DFT results

formula	symmetry	case	method	remark	decrease in the lattice contribution to the thermal conductivity at room temperature [%]	additional thermal resistivity at room temperature [m K/kW]
zincblende SiC	-	Zr incorporated on the C sublattice (ZrC), 1E20 defects/cm3 of charge +2, Zr shifted off its lattice site (interstitial-like, adjacent vacancy), phonon scattering by carriers not included	r²SCAN + T-matrix and Boltzmann transport	this method missed its lab check on dopants that give free carriers; the defect's scattering is probably a little low; may not be converged in the phonon mesh	69	4.4
rhombohedral GaInZnO₄	R3m, rhombohedral	Er incorporated on the Ga sublattice (ErGa), 1 × 10²⁰ neutral defects per cm³, ordered configuration, averaged over crystal directions	PBEsol (partly with r²SCAN force constants) + T-matrix and Boltzmann transport	the same calculation in r2SCAN missed its lab check; the real, disordered material conducts heat much less well; probably a little high, from the phonon mesh	18	9.4
C	Fd-3m	interstitial Fe, charge -1, 1 unpaired electron, no free-carrier scattering, 1e20 defects/cm³	PBEsol (partly with r²SCAN force constants) + T-matrix and Boltzmann transport	the same calculation in r2SCAN missed its lab check on dopants that give free carriers; leaves out scattering by the defect's spin or reorientation; rough, as its spin state depends on the k-points; sensitive to a small gap between the defect's levels	87	3.0
alpha-Al2O3	R-3c	Ca on Al's site, charge -1, no free-carrier scattering, 1e20 defects/cm³, averaged over directions	r²SCAN + T-matrix and Boltzmann transport	this method missed its lab check on dopants that give free carriers; the defect's scattering is probably a little low	20	6.4
wurtzite AlN	P6₃mc, hexagonal	B incorporated on the Al sublattice (BAl), neutral defects, 1 × 10²⁰ cm⁻³, directionally averaged	PBEsol (partly with r²SCAN force constants) + T-matrix and Boltzmann transport	the same calculation in r2SCAN missed its lab check	25	1.1
beta-Ga₂O₃	-	Ca incorporated on the Ga sublattice (CaGa), octahedral Ga site, -1 charge state, free-carrier scattering neglected, defect concentration 1×10²⁰ cm⁻³, directionally averaged	r²SCAN + T-matrix and Boltzmann transport	this method missed its lab check on dopants that give free carriers; the defect's scattering is probably a little low; probably a little high, from the phonon mesh	11	6.8